Simulation summary

When Pd incorporated on the Ga sublattice in wurtzite GaN (charge -1, spin 1, about Cs symmetry, nucleus: Ga with 4 N at 1.95 to 1.96 Å, 5.13 Å from the atom with the most spin) is calculated with r²SCAN on HSE06 geometries, the ⁶⁹Ga quadrupole coupling constant is 0.53 MHz and the spin-up minus spin-down electron count in the atom's Voronoi cell is 0.003 electrons. We ran DD-PBE0 on HSE06 geometries on Ge incorporated on the Ga sublattice adjacent to Ti incorporated on the Ga sublattice in monoclinic Ga2O3 (charge +1, spin 1/2, on the Ga site with 4 O at a mean 1.84 Å and the Ga site with 6 O at a mean 2.00 Å, about C1 symmetry, nucleus: Ga with 4 O at 1.83 to 1.87 Å, 3.45 Å from the atom with the most spin) and found that its ⁶⁹Ga quadrupole coupling constant is 15.9 MHz and its spin-up minus spin-down electron count in the atom's Voronoi cell is 0.001 electrons.